[r2SCAN with spin–orbit coupling] LiMnCrF₆ (lithium manganese chromium fluoride) [P3̄1c, No. 163]: orbital moment of Cr for c-axis magnetisation = -0.026 μ_B, Cr orbital magnetic moment (spin quantization axis along [1 1̄ 0]) = -0.025 μ_B